Computed values

| formula | symmetry | method | shear modulus (Hill average) [GPa] | Young's modulus (Hill average) [GPa] | elastic constant C11 [GPa] | elastic constant C12 [GPa] | elastic constant C13 [GPa] | elastic constant C33 [GPa] |
|---|---|---|---|---|---|---|---|---|
| Hg2ZnSTe2 | P3m1 | PET-OMat-S (machine-learned potential) | 11.08 | 30.32 | 49.51 | 32.78 | 27.34 | 76.28 |